Computed values

freestanding ZrO2 membrane with (011) faces and 8 cation layers, derived from the polar oIII polymorph (Pca2_1), polar axis [001], substitutions of 2 Cl for one O, 1 per side per 38 Å², surfaces named by the polarization before relaxation by r2SCAN on r2SCAN+rVV10 geometries (remark: not checked against measurements; the film left that phase as it relaxed, and what it became depends on the search; rough, as the bare film leaves this phase) -> formation energy of the Cl-substituted slab from the clean slab and HCl with loss of H2O, per O replaced by 2 Cl (negative if favourable) -1.634 eV